crystal  space group  functional  density of states within about 0.2 eV of the Fermi level [states/eV per atom]
SnGe6C  No. 6  LAK  0.154